Calculated properties

Sc₃FeSn₃ in C2/m
functional: DFT (r2SCAN)
Vzz(Fe): 2.04 ×10²¹ V/m²
quadrupole asymmetry parameter for iron: 0.27

ZrNiCuIn in F4̄3m
functional: DFT (r2SCAN)
shortest Ni–In bond length: 2.74 Å
shortest Zr–Cu bond length: 2.74 Å
shortest Zr–Ni bond length: 2.74 Å

SrPdAgAs2 in P4/nmm
functional: DFT (r2SCAN)
abs. cross section per particle volume (small sphere in water, 400–700 nm): 26 μm²/μm³
abs. cross section per particle volume (small sphere in water, 700–1350 nm): 6.9 μm²/μm³

Y3Pt3In2Sn in Amm2
functional: DFT (r2SCAN)
resistivity × MFP, worst axis: 44.7 ×10⁻¹⁶ Ω m²

Mn₂RhSi in F4̄3m
functional: DFT (r2SCAN)
dNN(Mn–Mn): 2.58 Å
shortest Mn–Rh bond length: 2.58 Å
shortest Rh–Si bond length: 2.58 Å

ZrNi₄Zn₈ in I4/mmm
functional: DFT (r2SCAN)
plasma energy ħω_p: 3.88 eV
r.m.s. Fermi speed: 3.75 ×10⁵ m/s
product of resistivity and mean free path: 13.4 ×10⁻¹⁶ Ω m²
minimum plasma frequency: 3.45 eV
maximum plasma frequency: 4.07 eV
ρλ along the most favorable axis: 12.5 ×10⁻¹⁶ Ω m²

LaAu₄Zn₂Al in R3̄m
functional: DFT (r2SCAN)
reflectance at 450 nm: 63 %
reflectance at 550 nm: 69 %
reflectance at 633 nm: 65 %
reflectance at 650 nm: 65 %

CePaAsN2 in I4mm
functional: DFT (r2SCAN)
average volume per atom: 18.1 Å^3/atom

NiRuZnGe in Pmmm
functional: DFT (r2SCAN)
electronic DOS at the Fermi energy: 0.39 per eV per atom

Cu₂RuO₅ in C2/m
functional: hybrid DFT (HSE06)
largest absolute integrated magnetization in any Ru atomic sphere: 0.77 μ_B
largest absolute integrated magnetization in any Cu atomic sphere: 0.72 μ_B
largest absolute integrated magnetization in any O atomic sphere: 0.22 μ_B

Ta₂MoTe₂S₄ in P3m1
functional: r²SCAN+rVV10
Ta 5d projected DOS at the Fermi level (states/eV per Ta atom): 1.36
Mo 4d projected DOS at the Fermi level (states/eV per Mo atom): 0.65
Te 5s projected DOS at the Fermi level (states/eV per Te atom): 0.002
Te 5p projected DOS at the Fermi level (states/eV per Te atom): 0.46
S 3p projected DOS at the Fermi level (states/eV per S atom): 0.16

Ba₂MgZn₃In₄ in P4̄m2
functional: DFT (r2SCAN)
shortest Zn–In bond length: 2.73 Å
shortest Mg–In bond length: 2.86 Å
shortest Ba–Zn bond length: 3.61 Å

AcRhSbO in P4/nmm
functional: DFT (r2SCAN)
magnetic moment per atom: 0.07 μB per atom

ZrTiCS in P63mc
functional: DFT (r2SCAN)
formation energy per atom: -1.46 eV per atom

YAu₂Ga₃ in C2/m
functional: DFT (r2SCAN)
average Bader charge of Y: 1.75 e
average Bader charge of Au: -1.23 e
average Bader charge of Ga: 0.24 e

BaCrSi4O10 in P4/ncc
functional: r²SCAN+U
5p-projected electron count per Ba site in the occupied bands: 5.9
occupied Ba 5p band centre relative to the VBM: -11.95 eV
3d-projected electron count per Cr site in the occupied bands: 4.4
occupied Cr 3d band centre relative to the VBM: -0.83 eV
3p-projected electron count per Si site in the occupied bands: 0.9
occupied Si 3p band centre relative to the VBM: -6.76 eV

CdSiAsP in I2₁2₁2₁
functional: DFT (r2SCAN)
hole effective mass along the c axis: 0.27 m0
hole effective mass along the a axis: 0.50 m0
mh* along b: 0.54 m0

CaNiP₂O₇ in P2₁/c
functional: r²SCAN+U
bulk elastic modulus: 112 GPa

CrPd₉Sn₂ in P4/mmm
functional: r²SCAN+SOC
anisotropy constant K: 0.54 MJ/m³
MAE: 0.63 meV per magnetic atom

La2WO6 in C2/c
functional: r²SCAN shifted to the HSE06 gap
refractive index n along [010] at λ = 589 nm: 2.07
RI (λ = 589 nm, ⊥ ab plane): 2.09
refractive index na at 589 nm: 2.14

Sr₃Te₂S in I4/mmm
functional: r²SCAN+rVV10
shear modulus of elasticity: 26.1 GPa
elastic modulus: 64.2 GPa
Poisson's ratio ν: 0.23
crystallographic density Dx: 4.49 g/cm3
bulk modulus (K): 40.0 GPa
universal anisotropic index: 0.82

Ba3AlN3 in P63/m
functional: DFT (r2SCAN)
Vzz(Ba): 20.4 ×10²¹ V/m²
quadrupole asymmetry parameter for barium: 0.13
abs(CQ) for Ba: 116 MHz
highest Ba NQR frequency: 58.4 MHz
Vzz(Al): 7.01 ×10²¹ V/m²
quadrupole asymmetry parameter for aluminum: 0.00

Zr₂Rh₂Ga in Immm
functional: DFT (r2SCAN)
average volume per atom: 17.7 Å^3/atom

C₁₀H₈N₆Se₂Zn in Cmce
functional: r²SCAN+rVV10
conduction-band effective mass along a: 0.94 m0
me*[001]: 3.4 m0
effective electron mass in the b direction: 6.1 m0